- Mg2Rh2Al in P4/mbm, (100) surface, 12.6 Å film: r2SCAN meta-GGA work function 3.62 eV
- trigonal ZrSn4S4Se6 in P3m1, neutral S vacancy defect (VS) (site 3 of 4), 45-atom host supercell, chemical potentials taken from the elemental phases: rVV10 defect formation energy 1.20 eV
- monoclinic H6AlO4Br in C2/c, Te-for-Br substitution (TeBr), on 1 of 4 sublattice sites: HSE06 hybrid DFT ΔE_sub 2.97 eV
- trigonal Ti2TaW2N5 in P3m1, P-for-N substitution (PN) (next to 3 Ta and 3 Ti), on 1 of 20 sublattice sites: SG4 DOS within ~0.4 eV of E_F 0.423 states/eV per atom
- monoclinic Au6Ag5Ge in C2/m: HSE06 hybrid DFT (remark: doubtful: it includes the strain energy of another functional's geometry) formation energy per atom 0.00 eV atom⁻¹
- trigonal tin ditelluride in P-3m1, (10-11)-oriented surface, 9.3 Å thick: optB86b-vdW theoretical band gap E_g 0.00 eV
- cubic YIn3N4 in Pm-3m, neutral Y vacancy defect (VY), 32 atoms/cell: LAK (remark: doubtful: the average over energy may be far from the value at the Fermi level itself, and can even change the other way) DOS within ~0.4 eV of E_F 0.569 states/eV per atom
- In3Al2N3As2 in Cm, neutral Al vacancy (3-fold site), 30-atom cell, from the pure elements: OFR2 (remark: doubtful: it includes the strain energy of another functional's geometry) defect formation energy 4.63 eV
- trigonal HfRhGe in P31m: OFR2 DOS within ~0.4 eV of E_F 0.566 states/eV per atom
- tetragonal Cd2HgSTe2 in I-4m2, neutral Te-on-Cd antisite defect (TeCd), 30-atom host supercell, chemical potentials taken from the elemental phases: r2SCAN meta-GGA (remark: doubtful: it includes the strain energy of another functional's geometry) defect formation energy 2.83 eV
- monoclinic Hg3ZrSe2Cl6 in P2_1/c, Ga-for-Hg substitution (GaHg) (site 1 of 2), 16.7% Ga-doped: r2SCAN+D3(BJ) theoretical widest gap in the density of states around E_F 1.787 eV, theoretical E_gap (HOMO-LUMO) 0.231 eV
- orthorhombic TaNbGe in Pnma, (0 0 1)-oriented surface, 12.7 Å thick: r2SCAN meta-GGA mean nearest-neighbor separation 2.626 angstrom, vertical distance between the film's topmost and bottommost nuclei 11.05 angstrom, minimum interatomic distance 2.598 angstrom